{"formula": "BeCdSeTe", "sg": "P3m1, No. 156", "case": "bromine at the tellurium position (Br_Te), substituted fraction x = 1/9", "xc": "DFT (r2SCAN)", "remark": "doubtful: it includes the strain energy of another functional's geometry", "ΔE_sub [eV]": 1.14}
{"formula": "ordered LiCd0.5Zn0.5F3", "sg": "R3, No. 146", "case": "sodium at the lithium position (Na_Li) (3-fold site), substituted fraction x = 1/8", "xc": "DFT (PBE)", "remark": "doubtful: it includes the strain energy of another functional's geometry", "ΔE_sub [eV]": 0.49}
{"formula": "In3As2Sb", "sg": "P3m1, No. 156", "case": "tin at the antimony position (Sn_Sb), substituted fraction x = 1/4", "xc": "PET-OMat-S (machine-learned potential)", "ΔE_sub [eV]": 0.65}
{"formula": "ScAuO2", "sg": "R-3m, No. 166", "case": "lead at the scandium position (Pb_Sc), substituted fraction x = 1/7", "xc": "DFT (PBE)", "remark": "doubtful: it includes the strain energy of another functional's geometry", "ΔE_sub [eV]": 7.35}
{"formula": "tungsten sulfide selenide", "sg": "P-6m2, No. 187", "case": "arsenic at the sulfur position (As_S) (site 1 of 2), substituted fraction x = 1/12", "xc": "DFT (r2SCAN)", "remark": "doubtful: it includes the strain energy of another functional's geometry", "ΔE_sub [eV]": 2.09}
{"formula": "hafnium germanate", "sg": "Cmmm, No. 65", "case": "antimony at the germanium position (Sb_Ge), (010) biaxial strain ε_∥ = -0.8% (ordered-cell indexing), 1 of 4 sublattice sites", "xc": "DFT (PBE)", "remark": "doubtful: it includes the strain energy of another functional's geometry", "ΔE_sub [eV]": 2.05}
{"formula": "TiScN2", "sg": "Pmmn, No. 59", "case": "indium at the titanium position (In_Ti), substituted fraction x = 1/8", "xc": "TPSS", "remark": "doubtful: it includes the strain energy of another functional's geometry", "ΔE_sub [eV]": 5.11}
{"formula": "TiZr2N3", "sg": "I4/mmm, No. 139", "case": "bismuth at the zirconium position (Bi_Zr), substituted fraction x = 1/10", "xc": "SevenNet-0 (machine-learned potential)", "ΔE_sub [eV]": 6.80}